Calculated properties

CsCl-type NdHg by r2SCAN meta-GGA → abs. cross section per particle volume (small sphere in water, 400–700 nm) 18 μm²/μm³, abs. cross section per particle volume (small sphere in water, 700–1350 nm) 5.8 μm²/μm³
ScPd3Ga2 [P-3m1, No. 164] by r2SCAN meta-GGA → abs. cross section per particle volume (small sphere in water, 400–700 nm) 22 μm²/μm³, abs. cross section per particle volume (small sphere in water, 700–1350 nm) 6.8 μm²/μm³
Ca2Ir2Ga3Al [Cm, No. 8] by r2SCAN meta-GGA → abs. cross section per particle volume (small sphere in water, 400–700 nm) 23 μm²/μm³, abs. cross section per particle volume (small sphere in water, 700–1350 nm) 5.9 μm²/μm³
HgBiAs [R3m, No. 160] by r²SCAN+rVV10 → abs. cross section per particle volume (small sphere in water, 400–700 nm) 8.2 μm²/μm³, abs. cross section per particle volume (small sphere in water, 700–1350 nm) 2.3 μm²/μm³
Ca2Zn3AlGe4 [P-4m2, No. 115] by r2SCAN meta-GGA → abs. cross section per particle volume (small sphere in water, 400–700 nm) 10 μm²/μm³, abs. cross section per particle volume (small sphere in water, 700–1350 nm) 5.9 μm²/μm³
Hf2NbB6 [P6/mmm] by r2SCAN meta-GGA → abs. cross section per particle volume (small sphere in water, 400–700 nm) 16 μm²/μm³, abs. cross section per particle volume (small sphere in water, 700–1350 nm) 6.6 μm²/μm³
NaAuTe [P63/mmc, No. 194] by r²SCAN+rVV10 → abs. cross section per particle volume (small sphere in water, 400–700 nm) 5.9 μm²/μm³, abs. cross section per particle volume (small sphere in water, 700–1350 nm) 4.5 μm²/μm³
Ta2MoPd [P4/mmm, No. 123] by r2SCAN meta-GGA → abs. cross section per particle volume (small sphere in water, 400–700 nm) 9.7 μm²/μm³, abs. cross section per particle volume (small sphere in water, 700–1350 nm) 5.3 μm²/μm³
BaPd4Bi12 [Im-3, No. 204] by r²SCAN+rVV10 → abs. cross section per particle volume (small sphere in water, 400–700 nm) 15 μm²/μm³, abs. cross section per particle volume (small sphere in water, 700–1350 nm) 3.9 μm²/μm³
Nb2Te [C2/m, No. 12] by r2SCAN meta-GGA → abs. cross section per particle volume (small sphere in water, 400–700 nm) 12 μm²/μm³, abs. cross section per particle volume (small sphere in water, 700–1350 nm) 4.7 μm²/μm³
Sc4Rh2AuIn [R-3m, No. 166] by r2SCAN meta-GGA → abs. cross section per particle volume (small sphere in water, 400–700 nm) 20 μm²/μm³, abs. cross section per particle volume (small sphere in water, 700–1350 nm) 9.8 μm²/μm³
SrCa2Pt2 [P4/mbm] by r2SCAN meta-GGA → abs. cross section per particle volume (small sphere in water, 400–700 nm) 22 μm²/μm³, abs. cross section per particle volume (small sphere in water, 700–1350 nm) 6.6 μm²/μm³
AgAuAl [I4mm] by r2SCAN meta-GGA → abs. cross section per particle volume (small sphere in water, 400–700 nm) 16 μm²/μm³, abs. cross section per particle volume (small sphere in water, 700–1350 nm) 2.9 μm²/μm³
Y2Ag3In [Fmmm] by r2SCAN meta-GGA → abs. cross section per particle volume (small sphere in water, 400–700 nm) 28 μm²/μm³, abs. cross section per particle volume (small sphere in water, 700–1350 nm) 6.0 μm²/μm³
Sr4MnFe3O12 [Im-3m, No. 229] by r²SCAN+U → abs. cross section per particle volume (small sphere in water, 400–700 nm) 16 μm²/μm³, abs. cross section per particle volume (small sphere in water, 700–1350 nm) 17 μm²/μm³
Hf6AuSn [Pm-3, No. 200] by r2SCAN meta-GGA → abs. cross section per particle volume (small sphere in water, 400–700 nm) 17 μm²/μm³, abs. cross section per particle volume (small sphere in water, 700–1350 nm) 3.2 μm²/μm³
Sc3TiTa3N8 [R-3m, No. 166] by r2SCAN meta-GGA → abs. cross section per particle volume (small sphere in water, 400–700 nm) 24 μm²/μm³, abs. cross section per particle volume (small sphere in water, 700–1350 nm) 11 μm²/μm³
Ca2Au3AlGe4 [P-4m2, No. 115] by r2SCAN meta-GGA → abs. cross section per particle volume (small sphere in water, 400–700 nm) 14 μm²/μm³, abs. cross section per particle volume (small sphere in water, 700–1350 nm) 6.8 μm²/μm³
AuSn2Te [R3m, No. 160] by r²SCAN+rVV10 → abs. cross section per particle volume (small sphere in water, 400–700 nm) 12 μm²/μm³, abs. cross section per particle volume (small sphere in water, 700–1350 nm) 2.9 μm²/μm³
Mo4InAlC2 [P-6m2, No. 187] by r2SCAN meta-GGA → abs. cross section per particle volume (small sphere in water, 400–700 nm) 13 μm²/μm³, abs. cross section per particle volume (small sphere in water, 700–1350 nm) 4.2 μm²/μm³
HfTiNb4 [P-1] by r2SCAN meta-GGA → abs. cross section per particle volume (small sphere in water, 400–700 nm) 15 μm²/μm³, abs. cross section per particle volume (small sphere in water, 700–1350 nm) 3.3 μm²/μm³
LaAgZnAl [F-43m, No. 216] by r2SCAN meta-GGA → abs. cross section per particle volume (small sphere in water, 400–700 nm) 19 μm²/μm³, abs. cross section per particle volume (small sphere in water, 700–1350 nm) 3.7 μm²/μm³
Mg5Rh6In [Immm, No. 71] by r2SCAN meta-GGA → abs. cross section per particle volume (small sphere in water, 400–700 nm) 23 μm²/μm³, abs. cross section per particle volume (small sphere in water, 700–1350 nm) 7.0 μm²/μm³
HfZrZn [Fmmm, No. 69] by r2SCAN meta-GGA → abs. cross section per particle volume (small sphere in water, 400–700 nm) 15 μm²/μm³, abs. cross section per particle volume (small sphere in water, 700–1350 nm) 4.2 μm²/μm³
ScZr2InC [P4/mmm, No. 123] by r2SCAN meta-GGA → abs. cross section per particle volume (small sphere in water, 400–700 nm) 8.7 μm²/μm³, abs. cross section per particle volume (small sphere in water, 700–1350 nm) 3.6 μm²/μm³
Ti2Pd3Pt3 [P63/mmc, No. 194] by r2SCAN meta-GGA → abs. cross section per particle volume (small sphere in water, 400–700 nm) 6.6 μm²/μm³, abs. cross section per particle volume (small sphere in water, 700–1350 nm) 2.1 μm²/μm³
SrCaPdSi3 [Fmmm, No. 69] by r2SCAN meta-GGA → abs. cross section per particle volume (small sphere in water, 400–700 nm) 14 μm²/μm³, abs. cross section per particle volume (small sphere in water, 700–1350 nm) 8.2 μm²/μm³
Hf4Zr3 [P63/m, No. 176] by r2SCAN meta-GGA → abs. cross section per particle volume (small sphere in water, 400–700 nm) 11 μm²/μm³, abs. cross section per particle volume (small sphere in water, 700–1350 nm) 4.1 μm²/μm³
Sc2Cu3Ga [Fmmm, No. 69] by r2SCAN meta-GGA → abs. cross section per particle volume (small sphere in water, 400–700 nm) 24 μm²/μm³, abs. cross section per particle volume (small sphere in water, 700–1350 nm) 5.4 μm²/μm³
SrCu2Ge [P63/mmc, No. 194] by r2SCAN meta-GGA → abs. cross section per particle volume (small sphere in water, 400–700 nm) 24 μm²/μm³, abs. cross section per particle volume (small sphere in water, 700–1350 nm) 5.6 μm²/μm³
Sc2PdIn8 [P4/mmm] by r2SCAN meta-GGA → abs. cross section per particle volume (small sphere in water, 400–700 nm) 12 μm²/μm³, abs. cross section per particle volume (small sphere in water, 700–1350 nm) 3.8 μm²/μm³
Cu2AuSiSe4 [I-42m, No. 121] by r2SCAN meta-GGA → abs. cross section per particle volume (small sphere in water, 400–700 nm) 6.1 μm²/μm³, abs. cross section per particle volume (small sphere in water, 700–1350 nm) 13 μm²/μm³